Compound, Symmetry, System, Method, Result
trigonal TaTi₅C₄Si₂, P3̄m1, under +2.25% shear between [11̄00] and [112̄0], PET-OMat-S (machine-learned potential), strain-induced change in total energy 2.288 meV atom⁻¹; σ_shear 2.646 GPa
HgZnSSe, R3m, "+3% biaxial strain in the (0001) plane, other dimensions held", DFT-PBEsol, strain-induced change in total energy 15.42 meV atom⁻¹; mean in-plane normal stress in the tension-positive convention 3.351 GPa